transition-state theory on rev-vdW-DF2//r2SCAN+rVV10 (no better than guessing on published processes) run on OH-terminated Cu2O(100) (5.6 bridging groups per nm², a model for native Cu oxide) relative to OH-terminated amorphous SiO2 (4.1 groups per nm²), initial uptake of dichlorobis(cyclopentadienyl)hafnium with no inhibitor, precursor partial pressure 10 Pa (remark: this method missed its lab check on sticking probabilities; first steps on ideal surfaces, not a film's selectivity; one patch of a glass that a learned potential made; the limits are for a further step that takes 1 s or no time; the reference surface relaxed to a lower form; the slab has a lower form; this approach missed its lab check on selectivity; uptake on SiO2 may be too low) finished: lower limit of the base-10 logarithm of the rate of uptake on oxidised Cu relative to that on SiO2 at 150 °C = 2.3, lower limit of the base-10 logarithm of the rate of uptake on oxidised Cu relative to that on SiO2 at 250 °C = 2.1, lower limit of the base-10 logarithm of the rate of uptake on oxidised Cu relative to that on SiO2 at 350 °C = 2.0, upper bound of the log10 uptake-rate ratio of oxidised Cu to SiO2 at 150 °C = 3.8, upper bound of the log10 uptake-rate ratio of oxidised Cu to SiO2 at 250 °C = 4.1, upper bound of the log10 uptake-rate ratio of oxidised Cu to SiO2 at 350 °C = 3.8